Computed values

Task: estimate the r²SCAN on HSE06 geometries result for interstitial N next to interstitial N in monoclinic HfO2 in P21/c (charge -1, spin 1/2, about Ci symmetry, nucleus: Hf with 7 O at 2.04 to 2.28 Å and 1 N at 2.43 Å, 2.43 Å from the atom with the most spin, mean of 2 alike) (remark: hardly checked against measurements for such a metal; the orbital term is left out, and may be large; the isotropic part lacks core polarization).
Answer: isotropic component of the ¹⁷⁷Hf hyperfine tensor 21.4 MHz and ¹⁷⁷Hf dipolar HFC A_dip (A∥ = A_iso + 2A_dip) 2.62 MHz

Q: What does scalar-relativistic r²SCAN give for a single gas-phase pair of neutral W and Au atoms (lowest-lying state found, unrestricted orbitals)?
A: The ⟨S**2⟩ at r = 1.6 Å is 8.77, the ⟨S**2⟩ at r = 1.8 Å is 8.78, the ⟨S**2⟩ at r = 2 Å is 8.77, the ⟨S**2⟩ at r = 2.2 Å is 8.77 and the ⟨S**2⟩ at r = 2.4 Å is 8.77.

Q: What does r2SCAN give for Hf0.75Zr0.25O2 (polar orthorhombic Pca2₁) doped with Ba on 3.12% of the cation sublattice and charge-balanced by vacancies on 1.56% of O sites (unstressed, one Hf23Zr8BaO63 special quasi-random structure, single-domain, long axis labelled 1, positive 3 along the polarization relative to the fluorite parent phase) (remark: not checked against measurements)?
A: The 33 component of the piezoelectric stress tensor e is -1.34 C m⁻², the 31 component of the piezoelectric stress tensor e is -1.86 C m⁻², the 32 component of the piezoelectric stress tensor e is -1.71 C m⁻², the 15 component of the piezoelectric stress tensor e is -0.32 C m⁻² and the 24 component of the piezoelectric stress tensor e is 0.56 C m⁻².

Task: estimate the DD-RSH-CAM result for Si on S's site in 3R-MoS2 in R3m (on the 3a site with 3 Mo neighbours at a mean 2.40 Å).
Answer: minimum Si–Mo interatomic distance in charge state 0 2.41 angstrom, Si displacement from the ideal lattice site, charge state 0 0.03 angstrom, minimum Si–Mo interatomic distance in charge state -1 2.47 angstrom and Si displacement from the ideal lattice site, charge state -1 0.07 angstrom

Q: What does PBEsol + SOC + Landauer transport give for hcp Hf (10-15)[1-210] symmetric tilt boundary (remark: the same calculation in r2SCAN missed its lab check)?
A: The Sharvin-corrected specific resistance is 2.98 fΩ m², the mean probability of electron backscattering at the interface is 63.2 % and the G/A (Landauer) is 0.2122 ×10¹⁵ S/m².

Task: estimate the LAK on r²SCAN geometries result for an O atom (bonded to 1 Ga and 2 Zn; 3.02 Å from the defect) at an O vacancy holding one H (charge -1; as H on metal; the missing O was bonded to 2 In and 1 Zn; nearest metals Zn at 1.8 Å, In at 2.3 Å, In at 2.3 Å, Ga at 3.2 Å and Ga at 3.7 Å) in amorphous InGaZnO4 with a low mass density of 4.75 g cm⁻³ (remark: such values missed their lab check; a learned potential made the glass; metals trap two of the electrons, and in HSE06 such forms are almost never as stable as charge +1).
Answer: ¹⁷O quadrupole coupling constant (C_Q) 5.25 MHz

Q: What does HISS give for O vacancy decorated with 2 H atoms near the amorphous HfO2/amorphous InGaZn4O7 interface (1.0 Å into the a-HfO2 from interface 1) (remark: one site in one model; the defect moves or rebonds away from this site; a lower structure may be missing; a nearby site is lower; a lower state of another sort isn't counted; not checked against measurements)?
A: The −ΔE for the capture of 2 free H atoms, with q = +2 before and after capture is 3.67 eV.

Task: estimate the r²SCAN+rVV10 result for Mo_Se in free-standing monolayer 2H-WSe2 (remark: not checked against measurements).
Answer: formation energy when neutral (from bcc Mo and solid Se) 5.23 eV

Q: What does r²SCAN+rVV10 give for tetragonal (P42/nmc) ZrO2 (clamped to the polar phase's (011) plane at +3% biaxial strain, in its own lowest orientation) (remark: not checked against measurements; the tetragonal cell is distorted, and is tetragonal only on average)?
A: The shortest cell edge in the pseudocubic setting is 5.083 angstrom, the second-longest pseudocubic lattice parameter is 5.083 angstrom and the longest pseudocubic lattice parameter is 5.429 angstrom.

Task: estimate the rev-vdW-DF2 result for CH3C(C)C(CH)CH2* → CH3C(C)C(C)CH2* + H* on Ru(10-15) (remark: not checked against measurements).
Answer: ΔrE for separately adsorbed species -0.82 eV

Task: estimate the DD-PBE0 result for the F dopant at the O site of amorphous In-Zn-O with cation ratio In:Zn = 1:1 (O site originally coordinated by Zn (1.96 Å) and two In (2.02 and 2.14 Å)) (remark: a learned potential made the glass; not checked against measurements; one site in one model).
Answer: O-vacancy filling reaction energy vs. ½F2 (q_empty = 0, q_filled = +1, EF at CBM, favorable below zero) -4.21 eV and O-vacancy filling reaction energy vs. ½F2 (q_empty = +2, q_filled = +1, EF at CBM, favorable below zero) -4.58 eV

Task: estimate the RPBE//r²SCAN+rVV10 result for an inhibitor layer of hexamethyldisilazane (bound by SiMe3(NHSiMe3) → SiC3H10N* + SiC3H9*) on bare Mo(110) (1.54 nm² cell) (remark: r2SCAN+rVV10 missed its lab check on layers' densities and losses).
Answer: θ_sat, until sites run out or further molecules gain over 0.8 eV less than the first 1.3 molecules per nm²

Q: What does rev-vdW-DF2 give for Hacac adsorbed on Rh(111) (Hacac: acetylacetone (enol)) (remark: this method missed its lab check)?
A: The ΔE_ads (negative for stable adsorption) is -1.58 eV and the E_form (ref. CH4(g), H2O(g), H2(g)) is 3.72 eV.

Task: estimate the harmonic transition-state theory on optB88-vdW//rev-vdW-DF2 result for the reaction Al(C2H5)3* → Al(C2H5)2* + C2H5* on Al/Ni-terminated NiAl(110) precovered with 3.0 (Cp) per nm² (in-plane cell area 1.64 nm²) (remark: the same calculation in rev-vdW-DF2 missed its lab check on clean surfaces' barriers; may be too fast, as any rise to the separated fragments isn't counted).
Answer: log10 k_fwd (s⁻¹) at 200 °C -4.5, log10 k_fwd (s⁻¹) at 300 °C -1.9, log10 k_fwd (s⁻¹) at 400 °C 0.0 and log10 of the reactive sticking coefficient at 300 °C, neglecting site blocking by the layer -10.7

Q: What does optB88-vdW//r²SCAN+rVV10 give for the reaction O-H* + Ru(EtCp)(NC4H4) → O-Ru(EtCp)* + pyrrole (Ru(EtCp)(NC4H4) = (ethylcyclopentadienyl)(pyrrolyl)ruthenium) on methylated amorphous SiO2 (a model of SiOCH), with 2.8 Si-CH3 and 1.4 OH per nm² (1.45 nm² cell) (remark: not checked against measurements; one patch of a glass that a learned potential made; the slab may have a lower form)?
A: The reaction energy with the products still adsorbed, referenced to the separated reactants is -0.57 eV, the overall reaction energy, separated reactants to separated products is 0.75 eV and the product desorption energy is 1.32 eV.

Q: What does HSE06-D3(BJ)//r²SCAN+rVV10 with a ωB97M-V cluster correction give for the reaction H2(g) + Br* → H* + HBr(g) (exchange with a surface group; the two bonds swap partners) at a surface Si atom on Si(111):Br (A = 1.15 nm² per surface cell) (remark: not checked against measurements; a higher saddle may lie on the way)?
A: The activation barrier relative to the adsorbed state is 1.68 eV, the transition state energy with respect to the isolated reactants is 2.46 eV, the reverse barrier height with respect to the products in their adsorbed state is 1.98 eV and the maximum uphill energy along the full pathway through desorption, from any state to any later one is 2.46 eV.

Q: What does B3LYP-D4/C-PCM give for the intermediate in the aqueous cleavage of the Si-N bond of Si(OH)3-N(SiH3)2 (a cluster model of silicon nitride) by H3PO4 with H3O⁺ (3 further explicit waters, etchant at 1 mol/L, its parts already together, associative path; at this point: adduct)?
A: The length of the Si–N bond to the leaving group is 2.026 angstrom.

Task: estimate the r2SCAN result for Mn_Al substitutional defect at the coincidence-site interface of RuAl(110) and TiN(111) with Ti termination of TiN (substitutional at the Al site under greatest compression, 1.64 nm² per solute, 13:21 supercell matching, rotation 11.3°, in-plane strain in TiN of 1.7% and -1.2%) (remark: not checked against measurements; an idealized interface, with no sites tried inside the TiN).
Answer: ΔE_seg from a substitutional site in bulk RuAl (negative = attractive) 0.07 eV

Q: What does r²SCAN on r²SCAN+rVV10 geometries give for one CH4 molecule in organosilicate glass (SiCOH) with one methyl group to each Si (modelled as Si22C22O33H66) (at one cell's bottleneck, centred 1.79 Å from the nearest atom of the undisturbed glass, closest contact H to O 2.25 Å) (remark: not checked against measurements; the glass is a bond-switching model; one of the path's saddles is unconfirmed, so the barrier may be too low; a lower path may be missing)?
A: The permeation barrier (highest point on the lowest-barrier path through the glass, relative to the free gas) is 0.56 eV and the diffusion energy barrier ΔE_diff (top of the easiest pathway through the glass, with the lowest-energy site as zero) is 0.64 eV.

Task: estimate the r²SCAN-D4//ωB97X-D3(BJ) result for the gas-phase dissociative ionization e⁻ + SiMeBr3 → SiMeBr2 + Br⁺ + 2 e⁻ (remark: not checked against measurements).
Answer: minimum energy thermochemically required for the reaction at 0 K 15.67 eV

Task: estimate the RPBE on rescaled r²SCAN geometries result for a freestanding (110) thin film (t = 1.84 nm) of CuAl2 in No. 140 (17-layer slab, Al-terminated on both sides, outermost Al–Al interlayer spacing 1.35 Å before relaxation, ordered H adlayer on the top surface at 4.9 atoms/nm², transport along [1-1-1] at 300 K) (remark: not checked against measurements).
Answer: ballistic conductance per width G/W at -0.2 eV relative to the Fermi level 17.0 G₀/nm, ballistic conductance per width G/W at -0.1 eV relative to the Fermi level 16.6 G₀/nm, ballistic conductance per width G/W at +0.1 eV relative to the Fermi level 16.2 G₀/nm and ballistic conductance per width G/W at +0.2 eV relative to the Fermi level 15.1 G₀/nm

Q: What does RPBE give for an O vacancy near the interface of monoclinic HfO2(001) on amorphous SiO2 (2.2 Å into the amorphous SiO2 from interface 1, total charge 0, reaction: among the atoms of Si-Si + HF, a step that breaks Hf-F, O-Si, Si-F, Si-O and Si-H and forms Si-H and Si-F) (remark: one path at one site in one model; not checked against measurements)?
A: The energy change from the isolated neutral site and gaseous HF to the initial state is -2.27 eV and the relative energy of the final state (zero: separated neutral site and HF gas molecule) is -1.01 eV.

Task: estimate the rev-vdW-DF2 result for the reaction 2 TiSi(s) + SiH2Cl2(g) → 3/2 TiSi2(s) + 1/2 TiCl4(g) + H2(g) (remark: this method missed its lab check, putting depositions too far uphill).
Answer: electronic energy change of the reaction, ΔE -0.42 eV, ΔrG at 200 °C, pi = 1 bar for every gas -0.69 eV, ΔrG at 300 °C, pi = 1 bar for every gas -0.74 eV and ΔrG at 400 °C, pi = 1 bar for every gas -0.79 eV

Q: What does r²SCAN+rVV10 give for P21/c HfO2 with 6.25% of the cations replaced by Ce (epitaxially strained to the (001) plane of the polar phase at +1% biaxial strain, in its own lowest-energy orientation, single Hf30Ce2O64 SQS) (remark: not checked against measurements)?
A: The shortest cell edge in the pseudocubic setting is 5.097 angstrom, the second-longest pseudocubic lattice parameter is 5.227 angstrom and the longest pseudocubic lattice parameter is 5.304 angstrom.